Computed values

compound & space group & method & remark & result \\
\hline
intermetallic NiZn2Ga & P6_3/mmc, No. 194 & r²SCAN & - & elastic stiffness constant C11 218 GPa; elastic stiffness constant C12 103 GPa; elastic stiffness constant C13 67.9 GPa; elastic stiffness constant C33 202 GPa; elastic stiffness constant C44 53.4 GPa \\
W2Cr & Cmcm & r²SCAN & - & elastic stiffness constant C44 168 GPa; elastic stiffness constant C55 132 GPa; elastic stiffness constant C66 130 GPa \\
BaAg2VSeS3 & P1, No. 1 & r²SCAN & - & elastic stiffness constant C45 -0.4 GPa; elastic stiffness constant C46 -2.6 GPa; elastic stiffness constant C56 1.8 GPa \\
Sn6P2Se3S & C2/m & r²SCAN+rVV10 & - & elastic stiffness constant C44 48.5 GPa; elastic stiffness constant C55 26.1 GPa; elastic stiffness constant C66 19.3 GPa; elastic stiffness constant C15 13.3 GPa; elastic stiffness constant C25 -10.2 GPa; elastic stiffness constant C35 -9.1 GPa \\
C14H15O22S4Sc3 & P-1, No. 2 & r²SCAN+rVV10 & - & elastic stiffness constant C45 -9.4 GPa; elastic stiffness constant C46 -1.5 GPa; elastic stiffness constant C56 -1.3 GPa \\
Na3Co(NO2)6 & R-3, No. 148 & r²SCAN+U & - & elastic stiffness constant C11 53.1 GPa; elastic stiffness constant C12 24.2 GPa; elastic stiffness constant C13 22.3 GPa; elastic stiffness constant C33 63.2 GPa; elastic stiffness constant C44 20.9 GPa; elastic stiffness constant C14 6.8 GPa \\
Cr3Ti4(PO4)6 & P-1 & r²SCAN+U & - & elastic stiffness constant C11 335 GPa; elastic stiffness constant C12 74.0 GPa; elastic stiffness constant C13 66.2 GPa; elastic stiffness constant C22 207 GPa; elastic stiffness constant C23 90.5 GPa; elastic stiffness constant C33 154 GPa \\
intermetallic URuSn & P-62m, No. 189 & r²SCAN & - & elastic stiffness constant C11 184 GPa; elastic stiffness constant C12 106 GPa; elastic stiffness constant C13 107 GPa; elastic stiffness constant C33 203 GPa; elastic stiffness constant C44 59.6 GPa \\
hafnium zirconium selenide (HfZrSe6) & Pm, No. 6 & r²SCAN+rVV10 & - & elastic stiffness constant C46 0.6 GPa \\
delta′-LiAl3 & Pm-3m, No. 221 & r²SCAN & - & elastic stiffness constant C11 147 GPa; elastic stiffness constant C12 31.5 GPa; elastic stiffness constant C44 45.6 GPa \\
C9H10ClNO2 & P-1 & r²SCAN+rVV10 & - & elastic stiffness constant C44 11.6 GPa; elastic stiffness constant C55 6.3 GPa; elastic stiffness constant C66 6.6 GPa; elastic stiffness constant C14 1.7 GPa; elastic stiffness constant C15 1.1 GPa; elastic stiffness constant C16 -0.3 GPa \\
yttrium gallium germanide (Y2Ga3Ge2) & C2/m, No. 12 & r²SCAN & - & elastic stiffness constant C44 67.8 GPa; elastic stiffness constant C55 49.5 GPa; elastic stiffness constant C66 47.2 GPa; elastic stiffness constant C15 7.4 GPa; elastic stiffness constant C25 -1.5 GPa; elastic stiffness constant C35 5.6 GPa \\
intermetallic Ca2ScZn3 & Cmmm, No. 65 & r²SCAN & - & elastic stiffness constant C11 98.2 GPa; elastic stiffness constant C12 10.8 GPa; elastic stiffness constant C13 34.0 GPa; elastic stiffness constant C22 98.6 GPa; elastic stiffness constant C23 28.4 GPa; elastic stiffness constant C33 86.7 GPa \\
Ti(PO4)F & C2/c & r²SCAN & - & elastic stiffness constant C46 -6.3 GPa \\
C10H8Br2CdN2 & C2/c, No. 15 & r²SCAN+rVV10 & - & elastic stiffness constant C11 19.0 GPa; elastic stiffness constant C12 8.5 GPa; elastic stiffness constant C13 13.7 GPa; elastic stiffness constant C22 41.6 GPa; elastic stiffness constant C23 6.7 GPa; elastic stiffness constant C33 20.5 GPa \\
rhodium vanadium telluride (RhVTe4) & Cm, No. 8 & r²SCAN+rVV10 & - & elastic stiffness constant C11 49.6 GPa; elastic stiffness constant C12 31.5 GPa; elastic stiffness constant C13 22.0 GPa; elastic stiffness constant C22 96.5 GPa; elastic stiffness constant C23 27.9 GPa; elastic stiffness constant C33 93.2 GPa \\
Cd(SeH)Br & C2/m, No. 12 & r²SCAN+rVV10 & elastically unstable & elastic stiffness constant C46 2.0 GPa \\
GdC6N9 & Cmcm, No. 63 & r²SCAN & - & elastic stiffness constant C44 6.5 GPa; elastic stiffness constant C55 20.5 GPa; elastic stiffness constant C66 16.7 GPa \\
holmium tungsten boride (Ho3WB7) & Cmcm, No. 63 & r²SCAN & - & elastic stiffness constant C44 174 GPa; elastic stiffness constant C55 201 GPa; elastic stiffness constant C66 173 GPa \\
Pt2NiAl & Cmmm & r²SCAN & - & elastic stiffness constant C44 121 GPa; elastic stiffness constant C55 81.6 GPa; elastic stiffness constant C66 121 GPa \\
intermetallic Ca4CuZn3 & Pmm2, No. 25 & r²SCAN & - & elastic stiffness constant C44 16.2 GPa; elastic stiffness constant C55 20.7 GPa; elastic stiffness constant C66 22.9 GPa \\
magnesium iron tantalum oxide (Mg2FeTa2O8) & C2/c, No. 15 & r²SCAN+U & - & elastic stiffness constant C11 226 GPa; elastic stiffness constant C12 102 GPa; elastic stiffness constant C13 98.9 GPa; elastic stiffness constant C22 234 GPa; elastic stiffness constant C23 106 GPa; elastic stiffness constant C33 283 GPa \\
niobium iridium nitride (Nb3IrN) & Cmcm, No. 63 & r²SCAN & elastically unstable & elastic stiffness constant C11 336 GPa; elastic stiffness constant C12 217 GPa; elastic stiffness constant C13 210 GPa; elastic stiffness constant C22 355 GPa; elastic stiffness constant C23 193 GPa; elastic stiffness constant C33 408 GPa \\
Sc3ON2 & Immm, No. 71 & r²SCAN & - & elastic stiffness constant C44 154 GPa; elastic stiffness constant C55 157 GPa; elastic stiffness constant C66 158 GPa \\